Crystal & Symmetry & Method & Density [g/cm³] & Energy above competing phases [meV/atom] & Cohesive energy [eV/atom] \\
\hline
LiGa3As2Te2 & P-4m2 & r2SCAN+rVV10 & 5.04 & 25 & 3.28 \\